First-principles data

Q: What does HSE give for Mo6MgTe6 (space group C2/m)?
A: The computed band gap Eg is 0.0 eV.

Q: What does r²SCAN give for NaBeVS3 (space group Cmcm)?
A: The computed band gap Eg is 0.3 eV.

Task: estimate the r2SCAN+rVV10 result for Sr2OIBr (space group C2/m).
Answer: computed band gap Eg 4.0 eV

Task: estimate the r2SCAN+rVV10 result for Rb2HgZn2Cl6 (space group P-1).
Answer: computed band gap Eg 4.4 eV

Q: What does HSE give for PuU2Rb3Te6 (space group C2/m)?
A: The computed band gap Eg is 1.4 eV.

Task: estimate the HSE result for VCaTeO6 (space group P-31c).
Answer: computed band gap Eg 2.9 eV

Q: What does HSE give for Ti2CdSrO6 (space group C2/c)?
A: The computed band gap Eg is 4.8 eV.

Task: estimate the HSE result for I-phase copper(I) tetrathiomolybdate.
Answer: computed band gap Eg 1.9 eV

Q: What does r²SCAN give for Y8GeAs4S3 (space group R-3m)?
A: The computed band gap Eg is 0.0 eV.

Task: estimate the HSE result for CuP15 (space group P-1).
Answer: computed band gap Eg 1.8 eV

Q: What does HSE give for VCrMg30O32 (space group P4/mmm)?
A: The computed band gap Eg is 2.8 eV.

Q: What does HSE give for PaTlCs2S4 (space group P2/m)?
A: The computed band gap Eg is 2.1 eV.

Task: estimate the HSE result for NpYBr6 (space group C2).
Answer: computed band gap Eg 3.3 eV

Q: What does HSE give for TiMn3Cu2S8 (space group R-3m)?
A: The computed band gap Eg is 0.0 eV.

Q: What does r²SCAN give for ordered Zr0.5Ti0.5RhBi (space group Pm)?
A: The computed band gap Eg is 1.0 eV.

Q: What does HSE give for Pa2SrSe5 (space group I4/mcm)?
A: The computed band gap Eg is 0.7 eV.